First-principles data

* AlGa2S3Cl3 (space group Pc): DFT-PBE cell volume per atom 29 A^3/atom
* VCrOF5 (space group P2_1): DFT-PBE maximum atomic magnetic moment μ_max 2.27 Bohr magnetons, magnetization 0.00 T, energy change from FM to the most stable non-FM ordering -5 meV per magnetic atom
* CdYCsS3 (space group R3m): DFT-r2SCAN ρ 4.26 g/cc, energy relative to competing phases 18 meV atom⁻¹
* Be2C (space group Fm-3m): AFQMC on cohesion (with the RPA's size correction) E_coh (AFQMC) 5.18 eV/atom, correlation share of E_coh 26 % [measured: cohesive energy = 5.12 eV per atom (cubic, atomization energy from thermochemical data at 298 K)]
* rutile TiO2 (space group P42/mnm): DFT-PBE bulk modulus B_0 208 GPa [measured: bulk modulus = 217.1 GPa (rutile, adiabatic)]
* Ni2Ta5Ge3 (space group C2/m): DFT-r2SCAN cell volume per atom 15 A^3/atom
* TiF3 (space group I41/a): r2SCAN+U formation enthalpy -3.7 eV/atom [measured: TiF3 (R-3c): formation enthalpy = -335.2 kcal/mol (298 K)]
* Ca2HgPb (space group Fm-3m): DFT-r2SCAN ρ 7.10 g/cc, energy relative to competing phases -65 meV atom⁻¹, cohesive energy (E_coh) 2.57 eV/atom, Fermi-level density of states 0.00 per eV per atom
* La2Ca2Sb2O (space group I4/mmm): r2SCAN+rVV10 total magnetic moment per atom 0.0 μB per atom
* Fe2CdOCl6 (space group R-3): r2SCAN+U ρ 2.63 g/cc, energy relative to competing phases 63 meV atom⁻¹
* VCrCoO7 (space group P-1): r2SCAN+U cell volume per atom 14 A^3/atom
* Fe2Ba2O5 (space group Pmma), transition: Néel: r2SCAN+U fit to orders Weiss temperature θ from a fit to spin-configuration energies -1131 K, width of the magnon spectrum from mapping the energies of magnetic orders onto a spin model 125 meV, spin-wave speed c from a spin model fitted to the energies of magnetic orderings 40.7 km/s
* HgSe6Br2 (space group C2/m): DFT-HSE06 computed smallest direct band-gap energy E_g,dir 1.86 eV
* V3Be2 (space group P4/mbm): DFT-r2SCAN total magnetic moment per atom 0.0 μB per atom
* CdHfO3 (space group R3c): DFT-HSE06 total magnetic moment per atom 0.0 μB per atom
* TiLi2K2S4 (space group P4_2/mcm): HSEsol computed VBM–CBM gap 3.2 eV
* Bi5MnCe3 (space group P6_3/mcm): DFT-r2SCAN formation enthalpy -0.7 eV/atom
* HfAg2Tl2Te4 (space group C222): r2SCAN+rVV10 cell volume per atom 32 A^3/atom
* Nb3Cr2Na5O10 (space group P-6m2): DFT-r2SCAN ρ 5.13 g/cc, energy relative to competing phases 14 meV atom⁻¹, cohesive energy (E_coh) 5.38 eV/atom
* RuMgF6 (space group R-3): DFT-r2SCAN total magnetic moment per atom 0.2 μB per atom
* Mn3Cu2O8 (space group C2/m), compare: mixture: RPBE DFT-RPBE band gap energy E_g 0.18 eV
* Gd3Si2O6Cl5 (space group C2/m): DFT-r2SCAN computed VBM–CBM gap 4.2 eV
* B2O3 (space group P6_1): DD-r2SCANH offset of the lowest direct gap above the band gap computed with DD-r²SCANH 0.00 eV
* Rh3CoC (space group Pm-3m): DFT-r2SCAN formation enthalpy 0.2 eV/atom
* ReO3Cl (space group P2_1/c): r2SCAN+rVV10 ρ 5.02 g/cc, energy relative to competing phases -1 meV atom⁻¹, cohesive energy (E_coh) 5.03 eV/atom
* PdNi6Co (space group P4/mmm): DFT-r2SCAN total magnetic moment per atom 0.8 μB per atom
* CsBF4 (space group Pnma): DFT-HSE06 computed smallest direct band-gap energy E_g,dir 10.08 eV
* CuPtSc (space group Cmcm): DFT-r2SCAN formation enthalpy -0.9 eV/atom
* Ti2SnS5 (space group P21/m): r2SCAN+rVV10 total magnetic moment per atom 0.0 μB per atom
* FeTiN2 (space group R-3m): DFT-r2SCAN ρ 5.74 g/cc, energy relative to competing phases 46 meV atom⁻¹, cohesive energy (E_coh) 5.73 eV/atom, Fermi-level density of states 0.28 per eV per atom
* LaK6Sb3 (space group C2/m): r2SCAN+rVV10 ρ 2.98 g/cc, cohesive energy (E_coh) 2.52 eV/atom
* PaCa2Si6 (space group R3m): DFT-r2SCAN formation enthalpy -0.4 eV/atom